* CaAg2TiSSe3 (P1, #1): GGA-PBEsol calculated density 4.971 g/cm^3, mean NN distance 2.437 Å, cell parameter a 5.954 Å, b-axis length 5.958 Å, length of lattice vector c 6.686 Å, mean bond length between the Ti site and its 4 nearest neighbours 2.384 Å
* C18H4Cl4As4S4 (P-1, #2): r2SCAN+D3(BJ) calculated density 2.422 g/cm^3, mean NN distance 1.455 Å, cell parameter a 7.149 Å, b-axis length 8.580 Å, length of lattice vector c 9.893 Å, mean bond length between the As site and its 2 nearest neighbours 1.940 Å
* Mn4NiGa5 (P4/mmm): r²SCAN calculated density 7.859 g/cm^3, mean NN distance 2.615 Å, cell parameter a 2.708 Å, length of lattice vector c 18.06 Å, mean bond length between the Ga site and its 12 nearest neighbours 2.658 Å
* MoWZr2S8 (P3m1, #156): r2SCAN+D3(BJ) calculated density 4.957 g/cm^3, mean NN distance 2.487 Å, cell parameter a 3.357 Å, length of lattice vector c 24.67 Å, mean bond length between the Mo site and its 6 nearest neighbours 2.450 Å
* nickel carbide (P6322, #182): GGA-PBEsol calculated density 8.257 g/cm^3, mean NN distance 1.865 Å, cell parameter a 4.519 Å, length of lattice vector c 4.278 Å, mean bond length between the C site and its 6 nearest neighbours 1.865 Å; vs measured: Ni3C (R-3c): density = 7.957 g/cm³ (298 K)
* HfZrNbSe6 (P3m1, #156): GGA-PBEsol calculated density 7.044 g/cm^3, mean NN distance 2.743 Å, cell parameter a 4.357 Å, length of lattice vector c 12.00 Å, mean bond length between the Nb site and its 6 nearest neighbours 2.703 Å
* ZnPbSn4N2 (P-6m2, #187): r2SCAN+rVV10 calculated density 7.885 g/cm^3, mean NN distance 2.597 Å, cell parameter a 3.322 Å, length of lattice vector c 17.09 Å, mean bond length between the Sn site and its 3 nearest neighbours 2.539 Å
* TaOF2 (P4/mmm, #123): r²SCAN calculated density 6.095 g/cm^3, mean NN distance 1.983 Å, cell parameter a 4.074 Å, length of lattice vector c 3.857 Å, mean bond length between the Ta site and its 6 nearest neighbours 2.001 Å
* Ba3YZn4 (P4/mmm, #123): GGA-PBEsol calculated density 5.515 g/cm^3, mean NN distance 3.220 Å, cell parameter a 3.834 Å, length of lattice vector c 15.61 Å, mean bond length between the Y site and its 8 nearest neighbours 3.059 Å
* Fe3CoN4 (P-43m, #215), (001) biaxial strain, ε = +1%: r²SCAN calculated density 6.248 g/cm^3, mean NN distance 1.822 Å, minimum first-shell distance around Fe 1.817 Å, maximum first-shell bond length around iron 1.819 Å, out-of-plane strain ε⊥ for the (001) orientation -1.283 %
* ZrW3O8 (Cm, #8): r²SCAN calculated density 8.266 g/cm^3, mean NN distance 1.948 Å, cell parameter a 12.36 Å, b-axis length 4.043 Å, length of lattice vector c 6.578 Å, β (conventional cell) 109.6 °
* Y2S3 (Fddd): r²SCAN calculated density 3.496 g/cm^3, mean NN distance 2.722 Å, cell parameter a 7.955 Å, b-axis length 11.10 Å, length of lattice vector c 23.59 Å, mean bond length between the Y site and its 6 nearest neighbours 2.745 Å; vs measured: Y2S3 (monoclinic, P21/m): density = 3.87 g/cm³ (theoretical density)
* TiCu2Al (P4/mmm, #123): r²SCAN calculated density 6.186 g/cm^3, mean NN distance 2.570 Å, cell parameter a 2.873 Å, length of lattice vector c 6.566 Å, mean bond length between the Ti site and its 12 nearest neighbours 2.759 Å
* NaCuI6 (P-1): HSE calculated density 3.908 g/cm^3, mean NN distance 2.676 Å, cell parameter a 4.711 Å, b-axis length 7.571 Å, length of lattice vector c 10.32 Å, mean bond length between the Cu site and its 4 nearest neighbours 2.555 Å
* CrFe4Rh (F-43m, #216), (001) biaxial strain, ε = +1.5%: GGA-PBEsol (remark: doubtful) calculated density 8.942 g/cm^3, mean NN distance 2.429 Å, minimum first-shell distance around Cr 2.679 Å, maximum first-shell bond length around chromium 2.837 Å, out-of-plane strain ε⊥ for the (001) orientation -1.107 %
* B7N2P2As3 (Cm): HSE calculated density 4.370 g/cm^3, mean NN distance 1.810 Å, cell parameter a 10.23 Å, b-axis length 3.122 Å, length of lattice vector c 9.333 Å, β (conventional cell) 95.42 °